Computed values

interstitial B near the a-Al2O3/a-InGaZn4O7 interface, distance to interface 1 = 1.2 Å, in a-InGaZn4O7, CN(O) = 3 at q = +3, CN(O) = 3 at q = +1 by HISS (remark: one site in one model; shallow levels aren't counted; its depth differs with its charge) → only stable charge state within the gap of amorphous InGaZn4O7 3 e